First-principles data

Mg5Ga4Al4 (I4/m, #87) by GGA-PBEsol -> c33 107.7 GPa, c44 23.15 GPa, Voigt-Reuss-Hill Poisson ratio ν_VRH 0.314, v_L (polycrystal) 5.077 km s⁻¹, speed of sound (shear waves, polycrystal) 2.642 km s⁻¹, Debye temperature from elastic constants 331.4 K